Computed values

We ran G0W0@ωB97X-D3(BJ)//ωB97X-D3(BJ) on gaseous GeMeF2 (name: difluoro(methyl)germanium) (remark: not checked against measurements) and found that its E$_{B}$ of occupied level 19 (numbered from the HOMO, degenerate levels grouped) is 36.3 eV.
When gaseous Fe(CO)4(PF3) (name: tetracarbonyl(trifluorophosphine)iron) is calculated with G0W0@ωB97X-D3(BJ)//ωB97X-D3(BJ) (remark: not checked against measurements), the E$_{B}$ of occupied level 19 (numbered from the HOMO, degenerate levels grouped) is 19.6 eV, the E$_{B}$ of occupied level 20 (numbered from the HOMO, degenerate levels grouped) is 20.3 eV, the E$_{B}$ of occupied level 21 (numbered from the HOMO, degenerate levels grouped) is 22.6 eV, the E$_{B}$ of occupied level 22 (numbered from the HOMO, degenerate levels grouped) is 35.1 eV, the E$_{B}$ of occupied level 23 (numbered from the HOMO, degenerate levels grouped) is 38.3 eV and the E$_{B}$ of occupied level 24 (numbered from the HOMO, degenerate levels grouped) is 39.8 eV.
When gaseous Co(MeCp)(chd) (name: (1,3-cyclohexadiene)(methylcyclopentadienyl)cobalt) is calculated with G0W0@ωB97X-D3(BJ)//ωB97X-D3(BJ) (remark: not checked against measurements), the E$_{B}$ of occupied level 19 (numbered from the HOMO, degenerate levels grouped) is 16.7 eV, the E$_{B}$ of occupied level 20 (numbered from the HOMO, degenerate levels grouped) is 17.6 eV, the E$_{B}$ of occupied level 21 (numbered from the HOMO, degenerate levels grouped) is 17.9 eV, the E$_{B}$ of occupied level 22 (numbered from the HOMO, degenerate levels grouped) is 19.2 eV, the E$_{B}$ of occupied level 23 (numbered from the HOMO, degenerate levels grouped) is 19.7 eV and the E$_{B}$ of occupied level 24 (numbered from the HOMO, degenerate levels grouped) is 21.3 eV.
We ran G0W0@ωB97X-D3(BJ)//ωB97X-D3(BJ) on gaseous NbCl4(NEtMe) (name: tetrachloro(ethylmethylamido)niobium) (remark: not checked against measurements) and found that its E$_{B}$ of occupied level 19 (numbered from the HOMO, degenerate levels grouped) is 24.2 eV, its E$_{B}$ of occupied level 20 (numbered from the HOMO, degenerate levels grouped) is 24.3 eV, its E$_{B}$ of occupied level 21 (numbered from the HOMO, degenerate levels grouped) is 24.7 eV, its E$_{B}$ of occupied level 22 (numbered from the HOMO, degenerate levels grouped) is 24.8 eV and its E$_{B}$ of occupied level 23 (numbered from the HOMO, degenerate levels grouped) is 28.7 eV.